First-principles data

Within r2SCAN, C at the coincidence boundary between Cu (111) and Mo (110) (one solute atom per 1.11 nm², matched at 10:8 surface cells, rotated by 5.3°, Mo strained by 0.3% and -1.7%) (remark: this method missed its lab check; an idealized interface, with no sites tried inside the Mo; the conductor would break within itself first) is found to have a solute-induced change in the work of separation per solute atom in the Rice-Wang model, solute on the Mo side after fracture (negative = embrittling) of -0.76 eV and a change in work of separation per area for cleavage that leaves the solute on molybdenum of -0.11 J/m2.

Within RPBE, C in place of Si at the coincident-lattice interface between the Si-terminated (111) face of CoSi2 and the (110) face of bcc Ta (one solute atom per 1.22 nm², matched at 5:8 surface cells, rotated by 24.7°, Ta strained by 0.5% and -1.5%) (remark: the same calculation in r2SCAN missed its lab check; an idealized interface, with no sites tried inside the Ta; the conductor would break within itself first) is found to have a change in ideal work of separation per segregant atom, Rice-Wang thermodynamic model, segregant on the CoSi2 fracture surface (negative if embrittling) of 0.90 eV.

Within RPBE, Ru substituting for Mo at the coincidence interface of tetragonal MoSi2(110) with Ti-terminated TiN(111) (one solute atom per 0.71 nm², matched at 4:9 surface cells, rotated by 0.1°, TiN strained by 0.9% and 0.6%) (remark: the same calculation in r2SCAN missed its lab check; an idealized interface, with no sites tried inside the TiN; the conductor would break within itself first) is found to have a change in ideal work of separation per segregant atom, Rice-Wang thermodynamic model, segregant on the MoSi2 fracture surface (negative if embrittling) of -0.72 eV.

Within PBEsol, V at the Σ5 (210)/[001] symmetric tilt GB in body-centred cubic Mo (one solute atom per 0.89 nm²) (remark: only its sign in r2SCAN was checked against measurements; the fracture surfaces are metastable) is found to have an effect of solute on work of separation, per solute atom, Rice-Wang (positive = cohesion-enhancing, negative = embrittling), without solute rearrangement to other surface sites of 0.16 eV.

Within RPBE, Ca at the Cu/β-Si3N4 coincidence phase boundary, (111) plane of Cu against (0001) plane of β-Si3N4 (one solute atom per 0.50 nm², matched at 9:1 surface cells, rotated by 0°, Si3N4 strained by -0.3% and -0.3%) (remark: the same calculation in r2SCAN missed its lab check; an idealized interface, with no sites tried inside the Si3N4; the conductor would break within itself first; the fracture surfaces are metastable; includes a transfer of charge that parted faces wouldn't have) is found to have a change in ideal work of separation per segregant atom, Rice-Wang thermodynamic model, segregant on the Si3N4 fracture surface (negative if embrittling) of -1.46 eV.

Within PBEsol, tetragonal MoSi2(110) ∥ Ti(0001) coincidence interface with Cu on an Mo site (one solute atom per 0.71 nm², matched at 4:9 surface cells, rotated by 0.1°, Ti strained by 2.8% and 2.5%) (remark: the same calculation in r2SCAN missed its lab check; an idealized interface, with no sites tried inside the Ti; the conductor would break within itself first) is found to have a solute-induced change in the work of separation per solute atom in the Rice-Wang model, solute on the Ti side after fracture (negative = embrittling) of 1.08 eV.

Within r2SCAN, Sn at the Σ9 (221)[1-10] symmetric tilt grain boundary in fcc Rh (one solute atom per 0.87 nm²) (remark: only its sign was checked against measurements; the host has moments that may be an artifact) is found to have an effect of solute on work of separation, per solute atom, Rice-Wang (positive = cohesion-enhancing, negative = embrittling), without solute rearrangement to other surface sites of -0.95 eV and an areal change in separation energy caused by the solute, with no solute rearrangement to other sites on the fracture surface of -0.18 J/m2.

Within RPBE, Nb substituting for Al at the Σ5 (310)[001] symmetric tilt grain boundary in CsCl-type RhAl (one solute atom per 0.84 nm²) (remark: not checked against measurements) is found to have a solute-induced change in the work of separation per solute atom in the Rice-Wang model, lowest-energy site on either fracture surface (negative = embrittling) of 0.04 eV.

Ti at the coincidence interface of Rh(111) with TiN(001) (one solute atom per 1.00 nm², matched at 16:11 surface cells, rotated by 4.3°, TiN strained by 2.4% and -0.8%) was studied in PBEsol (remark: the same calculation in r2SCAN missed its lab check; an idealized interface, with no sites tried inside the TiN), where its change in ideal work of separation per segregant atom, Rice-Wang thermodynamic model, segregant on the TiN fracture surface (negative if embrittling) equals 4.72 eV.

Cr segregated to the coincidence interface between Ru(0001) and Ta-terminated TaN(0001) in the WC structure (one solute atom per 1.01 nm², matched at 16:13 surface cells, rotated by 13.9°, TaN strained by 2.2% and 2.2%) was studied in r2SCAN (remark: this method missed its lab check; an idealized interface, with no sites tried inside the TaN; the host has moments that may be an artifact; the conductor would break within itself first), where its solute-induced change in the work of separation per solute atom in the Rice-Wang model, solute on the Ru side after fracture (negative = embrittling) equals -0.31 eV and its change in work of separation per area for cleavage that leaves the solute on ruthenium equals -0.05 J/m2.

tungsten at the coincidence-lattice interface between Rh(111) and the N-terminated (000-1) face of wurtzite-structure AlN (one solute atom per 0.75 nm², matched at 4:3 surface cells, rotated by 30°, AlN strained by -0.1% and -0.1%) was studied in PBEsol (remark: the same calculation in r2SCAN missed its lab check; an idealized interface, with no sites tried inside the AlN; includes a transfer of charge that parted faces wouldn't have), where its change in ideal work of separation per segregant atom, Rice-Wang thermodynamic model, segregant on the AlN fracture surface (negative if embrittling) equals -1.19 eV.

Pd at the Mo/TiN coincidence phase boundary, (110) plane of Mo against the Ti-terminated (111) plane of TiN (one solute atom per 0.98 nm², matched at 14:13 surface cells, rotated by 0.8°, TiN strained by 0.2% and -2.7%) was studied in RPBE (remark: the same calculation in r2SCAN missed its lab check; an idealized interface, with no sites tried inside the TiN), where its solute-induced change in the work of separation per solute atom in the Rice-Wang model, solute on the Mo side after fracture (negative = embrittling) equals -0.55 eV.

Y at the coincidence interface of Cu(111) with Ta-terminated trigonal Ta2N(0001) (one solute atom per 0.72 nm², matched at 13:9 surface cells, rotated by 13.9°, Ta2N strained by -1.2% and -1.2%) was studied in PBEsol (remark: the same calculation in r2SCAN missed its lab check; an idealized interface, with no sites tried inside the Ta2N; the conductor would break within itself first), where its change in ideal work of separation per segregant atom, Rice-Wang thermodynamic model, segregant on the Ta2N fracture surface (negative if embrittling) equals -1.09 eV.

the Mn_Si substitution at the CSL Σ5 (310)[001] symmetric tilt boundary in CaF2-structured NiSi2 (one solute atom per 0.92 nm²) was studied in r2SCAN (remark: not checked against measurements; may depend strongly on the coverage; the fracture surfaces are metastable; the cut leaves faces that lie above the crystal's plain ones), where its effect of solute on work of separation, per solute atom, Rice-Wang (positive = cohesion-enhancing, negative = embrittling), without solute rearrangement to other surface sites equals 0.43 eV, its areal change in separation energy caused by the solute, with no solute rearrangement to other sites on the fracture surface equals 0.08 J/m2 and its E_seg^FS (substitutional in bulk NiSi2 → as-cleaved surface site, negative = bound) equals 0.46 eV.

Within PBEsol, titanium at the coincidence interface of iridium (111) with silicon-terminated 3C-SiC(111) (one solute atom per 0.77 nm², matched at 4:3 surface cells, rotated by 30°, SiC strained by 1.9% and 1.9%) (remark: the same calculation in r2SCAN missed its lab check; an idealized interface, with no sites tried inside the SiC; the conductor would break within itself first) is found to have a solute-induced change in the work of separation per solute atom in the Rice-Wang model, solute on the Ir side after fracture (negative = embrittling) of -0.20 eV.

Mg at the Cu(111)/B1-TaN(111) CSL interface (Ta termination) (one solute atom per 0.72 nm², matched at 13:9 surface cells, rotated by 13.9°, TaN strained by -2.3% and -2.3%) was studied in PBEsol (remark: the same calculation in r2SCAN missed its lab check; an idealized interface, with no sites tried inside the TaN; the partner has distorted; the conductor would break within itself first), where its change in ideal work of separation per segregant atom, Rice-Wang thermodynamic model, segregant on the TaN fracture surface (negative if embrittling) equals -0.56 eV.